## low-density a-InGaZnO4 (ρ = 5.53 g/cm³), O atom (bonded to 2 Ga and 1 Zn; 2.81 Å from the defect) at interstitial H (charge -1; as a hydroxyl; nearest metals Ga at 2.3 Å, Zn at 2.4 Å, Zn at 2.7 Å, Ga at 2.8 Å and In at 2.9 Å)
LAK on r2SCAN geometries results
remark: such values missed their lab check; a learned potential made the glass; metals trap two of the electrons, and in HSE06 such forms are almost never as stable as charge +1
quadrupole coupling C_Q of ¹⁷O: 4.86 MHz